{"compound": "Sc6AlGaO", "space_group": "P4/nmm, No. 129", "method": "OFR2", "density of states within about 0.4 eV of the Fermi level [states/eV per atom]": 0.990}
{"compound": "Kr", "space_group": "Fm-3m", "method": "MACE-MPA-0+D3(BJ) (machine-learned potential)", "shear modulus (Hill average) [GPa]": 1.15, "Young's modulus (Hill average) [GPa]": 2.98, "elastic constant C11 [GPa]": 3.37, "elastic constant C12 [GPa]": 2.05, "elastic constant C44 [GPa]": 1.66, "Poisson's ratio (Hill average)": 0.300}
{"compound": "1T-VS2", "space_group": "P-3m1, No. 164", "method": "rev-vdW-DF2", "density of states within about 0.2 eV of the Fermi level [states/eV per atom]": 0.724, "mean Fermi velocity [10⁵ m/s]": 3.169, "shear modulus (Hill average) [GPa]": 37.81, "Young's modulus (Hill average) [GPa]": 90.75, "elastic constant C11 [GPa]": 183.5, "elastic constant C12 [GPa]": 31.46}
{"compound": "Sc3SbIn2F14", "space_group": "Imm2, No. 44", "system": "under 5 GPa", "method": "HSE", "calculated smallest direct gap [eV]": 4.894}
{"compound": "Rb2LiNiF6", "space_group": "Fm-3m, No. 225", "system": "moments aligned ferromagnetically", "method": "DFT-LDA", "density of states within about 0.4 eV of the Fermi level [states/eV per atom]": 0.271, "spin polarisation near the Fermi level [%]": 91.07, "largest spin moment on one atom [μB]": 0.769}
{"compound": "BaZnGa2In", "space_group": "I-4m2, No. 119", "system": "in the BaZnGa2Al lattice", "method": "PBEsol+D3", "density of states within about 0.2 eV of the Fermi level [states/eV per atom]": 0.279}
{"compound": "Mn3Ir", "space_group": "I4/mmm, No. 139", "observed": "Mn3Ir (L12 (AuCu3 type), Pm-3m): ordered moment = 2.6 μB (for Mn)", "method": "vdW-DF2", "density of states within about 0.2 eV of the Fermi level [states/eV per atom]": 1.405, "spin polarisation near the Fermi level [%]": 8.91, "largest spin moment on one atom [μB]": 0.539}
{"compound": "GeC", "space_group": "P3m1, No. 156", "system": "under biaxial strain of -2% in the (0001) plane", "method": "GFN1-xTB (tight binding)", "remark": "doubtful: it relaxed to a cell whose proportions differ from the given one's by over 8%", "calculated band gap [eV]": 0.00}
{"compound": "TaCr2C2", "space_group": "R-3m, No. 166", "method": "optPBE-vdW", "formation energy [eV per atom]": -0.22}
{"compound": "Ta2CSeTe", "space_group": "P3m1", "method": "vdW-DF-cx", "formation energy [eV per atom]": -0.70}
{"compound": "Cr5Ge3C", "space_group": "P63/mcm, No. 193", "system": "ε_[0001] = -3.6%, uniaxial", "method": "GGA-PBEsol", "volume [Å³ per atom]": 11.4}
{"compound": "LuCuO3", "space_group": "Pbcm", "system": "+1.5% shear strain between [010] and [001]", "method": "r²SCAN", "hole mass (harmonic mean over directions) [m_e]": 1.143, "median energy of the optical transitions [eV]": 2.826, "energy relative to the unstrained cell [meV/atom]": 0.538, "shear stress [GPa]": 0.979}